Calculated properties

β-ZrF4(100) with one added ZrF4 unit, reaction Zr(NH2)* + 3 F* → ZrF3(NH2)(g) at the added Zr atom (originally bonded to 6 F), 1.54 nm² cell
functional: HSE06-D3(BJ)//r2SCAN+rVV10
remark: not checked against measurements
desorption energy of the etch product: 2.17 eV

F-covered monoclinic ZrO$_{2}$(-111), 18.0 F atoms/nm², reaction Zr(OiPr)4* → Zr vacancy + Zr(OiPr)4(g) at a top Zr atom (originally bonded to 6 F; already out on the surface, 6.4 Å from its lattice site), on a reconstructed surface, cell area 1.33 nm²
functional: HSE06-D3(BJ)//r2SCAN+rVV10
remark: not checked against measurements; includes a rearrangement of the surface; the surface has many rebuilt forms, and lower ones may exist; the surface is metastable, as it has a lower form
desorption energy of the etch product: 4.14 eV

GaF$_{3}$(01-12) surface at its five-coordinated site, reaction Ga(acnac)3* → Ga vacancy + Ga(acnac)3(g) (acnac = 4-iminopent-2-en-2-olate) at a top Ga atom (originally bonded to 5 F), surface area of 2.01 nm² per cell
functional: ωB97M-V//r2SCAN+rVV10
remark: not checked against measurements; a state may be metastable
desorption energy of the etch product: 4.52 eV